Calculated properties

formula & space group & system & functional & calculated widest gap near the Fermi level [eV] & calculated gap between filled and empty levels [eV] \\
\hline
SnPt2S2Se4 & C2/m & N dopant on a Se site (next to 3 Pt), 1 of 12 replaced & HSE06 & 0.775 & 0.000 \\